Simulation summary

With r²SCAN, we obtain for Co₈NiS₈ pentlandite (remark: With all its spins parallel, the crystal lies 1.8 meV per spin above this order in r2SCAN, which is far less than in the model. So its spins don't follow the model, and none of these values can be relied on) a ⟨μ_spin(Co)⟩ including induced moments of 0.34 μ_B. Calculations on potassium thallium nickel fluoride (K₃Tl₃NiF₈) [R-3m] with r2SCAN+U yield a ⟨μ_spin(Ni)⟩ including induced moments of 2 μ_B. Calculations on VRhGe [P4/nmm] with r²SCAN (remark: With all its spins parallel, the crystal lies 72 meV per spin above this order in r2SCAN, which is far less than in the model. So its spins don't follow the model, and none of these values can be relied on) yield a ⟨μ_spin(V)⟩ including induced moments of 1.17 μ_B. With r2SCAN+U, we obtain for magnesium manganese tungsten oxide (Mg₂MnWO₆) [P2₁/c] a ⟨μ_spin(Mn)⟩ including induced moments of 5 μ_B. With r²SCAN, we obtain for calcium iron oxide (CaFe₂O₄) [Cmcm] a ⟨μ_spin(Fe)⟩ including induced moments of 4.77 μ_B. With r2SCAN+U, we obtain for Na2Mn(CO3)(PO4) [P21/m] a ⟨μ_spin(Mn)⟩ including induced moments of 4 μ_B. Calculations on Cu₂Ca₃O₄Cl₂ [I4/mmm] with r²SCAN yield a ⟨μ_spin(Cu)⟩ including induced moments of 0.59 μ_B. With r²SCAN, we obtain for NiCuSbS₄ [Imma] a ⟨μ_spin(Ni)⟩ including induced moments of 1.87 μ_B. Calculations on the V-Co-Ru-Rh compound VCoRuRh [Pmmm] with r²SCAN yield a ⟨μ_spin(Co)⟩ including induced moments of 1.31 μ_B. With r²SCAN, we obtain for La2MnAlS6 [P21/c] a ⟨μ_spin(Mn)⟩ including induced moments of 4 μ_B. With r2SCAN+U, we obtain for manganese vanadium chloride (MnVCl₄) [Imma] a ⟨μ_spin(Mn)⟩ including induced moments of 5 μ_B and a ⟨μ_spin(V)⟩ including induced moments of 3 μ_B. With r2SCAN+U, we obtain for manganese scandium oxide (Mn₂Sc₂O₇) [Fd-3m] a ⟨μ_spin(Mn)⟩ including induced moments of 3 μ_B.